r2SCAN+rVV10//rev-vdW-DF2 run on CH2OH adsorbed on Ir(111) precovered with 1.9 (MeCp) per nm², 1.61 nm² cell (remark: the same calculation in rev-vdW-DF2 missed its lab check on clean surfaces; the clean surface's cell may differ in width) finished: change in adsorbate binding energy from the clean surface (positive = weakened, negative = strengthened) = 0.25 eV
RPBE//rev-vdW-DF2 run on MoBr4 adsorbed on Mo(110) precovered with 3.6 C2H5 per nm², 1.12 nm² cell (remark: the same calculation in rev-vdW-DF2 missed its lab check on clean surfaces; an adsorbed state may be short-lived; it may split as it lands) finished: change in adsorbate binding energy from the clean surface (positive = weakened, negative = strengthened) = 2.01 eV
optB88-vdW//rev-vdW-DF2 run on Rh(acac)(CO)2 adsorbed on Rh(211) precovered with 1.7 acac per nm², 1.78 nm² cell, acac: acetylacetonate (remark: the same calculation in rev-vdW-DF2 missed its lab check on clean surfaces; an adsorbed state may be short-lived; it binds differently on the clean surface) finished: change in adsorbate binding energy from the clean surface (positive = weakened, negative = strengthened) = 0.77 eV
RPBE//rev-vdW-DF2 run on RuCl₂(CO)₃(ads) on C₂H₅-precovered Ru(0001) with a C₂H₅ areal density of 3.9 × 10^14 cm⁻², in-plane cell area 1.02 nm² (remark: the same calculation in rev-vdW-DF2 missed its lab check on clean surfaces; an adsorbed state may be short-lived; it may split as it lands) finished: change in adsorbate binding energy from the clean surface (positive = weakened, negative = strengthened) = 1.35 eV